## amorphous CaMgSi2O6, reaction Mg-O + H2O → Mg-OH + H-O of one molecule with one Mg-O bond, at one 1.97 Å bond picked as typical, with the attacked Mg bonded to 6 O, and the leaving O to 1 Si, 1 Mg and 1 Ca at angles of 101° and 129° to the bond, at the transition state
r²SCAN+rVV10 results
remark: a learned potential made the glass; other bonds change too; the attacked bond doesn't fully break
q_Bader(attacked Mg): 1.69 e
net Bader charge on the departing O: -1.50 e
atoms-in-molecules (AIM) net charge of the molecule's oxygen: -1.43 e
net Bader charge on the transferring H: 0.65 e

## amorphous phase of MgSiO3, reaction Mg-O + H2O → Mg-OH + H-O of one molecule with one Mg-O bond, at one 1.91 Å bond picked for a low transition state, with the attacked Mg bonded to 5 O, and the leaving O to 1 Si and 2 Mg at angles of 88° and 170° to the bond, at the transition state
r²SCAN+rVV10 results
remark: a learned potential made the glass; other bonds change too; the attacked bond doesn't fully break
q_Bader(attacked Mg): 1.72 e
net Bader charge on the departing O: -1.53 e
atoms-in-molecules (AIM) net charge of the molecule's oxygen: -1.43 e
net Bader charge on the transferring H: 0.66 e

## amorphous phase of MgAl2O4, reaction Mg-O + H2O → Mg-OH + H-O of one molecule with one Mg-O bond, at one 2.08 Å bond picked as typical, with the attacked Mg bonded to 5 O, and the leaving O to 1 Al and 3 Mg at angles of 89°, 109° and 128° to the bond, before the molecule comes
r²SCAN+rVV10 results
remark: a learned potential made the glass
q_Bader(attacked Mg): 1.69 e
net Bader charge on the departing O: -1.64 e